Calculated properties

Crystal; Symmetry; Method; Remark; Result; observed
orthorhombic molybdenum hemicarbide; -; PBE0; -; enthalpy of formation -0.12 eV per atom; formation enthalpy = -52.3 kJ/mol (orthorhombic, 298 K)
rutile TiO2; P42/mnm; BLYP; -; "unit-cell parameter a 4.685 Å; unit cell dimension c 2.985 Å"; a = 4.594, c = 2.959 Å (rutile)
witherite (BaCO3); Pnma; PET-OMATPES (a learned potential that was trained on r²SCAN), at its own relaxed structure and not DFT's; -; enthalpy of formation -2.43 eV per atom; formation enthalpy = -1216.3 kJ/mol (witherite, 298 K)
CaCuO7P2; P2_1/c, No. 14; DFT-PBE; in its own antiferromagnetic order; net magnetization 0.00 Bohr magnetons per atom; -